crystal & space group & theory & remark & longitudinal acoustic velocity (polycrystalline average) [km/s] & S-wave velocity of the polycrystalline material [km/s] & θD from elastic constants [K] \\
\hline
Cu2AlInSeSTe2 & P1, triclinic & PBEsol & - & 4.183 & 2.123 & 244.2 \\
Ti2VRh9 & P-3m1, trigonal & PBEsol & - & 6.600 & 3.772 & 523.5 \\
Zn3Pt6CoNi2 & C2/m, monoclinic & PBEsol & - & 4.596 & 2.320 & 326.0 \\
Al2PAs & C2/m, monoclinic & PBEsol & - & 6.413 & 3.580 & 421.7 \\
CuAgHgI4 & I-4, tetragonal & GFN1-xTB (tight binding) & - & 2.072 & 1.205 & 121.0 \\
InCdBiBr2Cl4 & C2, monoclinic & PBEsol & - & 2.389 & 1.122 & 118.3 \\
ReFePt & P3m1, trigonal & PBEsol & not the ground state & 4.906 & 2.779 & 386.7 \\
Cs2SrSnCl6 & Fm-3m & PET-MAD-S 1.6 (machine-learned potential) & - & 3.361 & 1.733 & 175.7 \\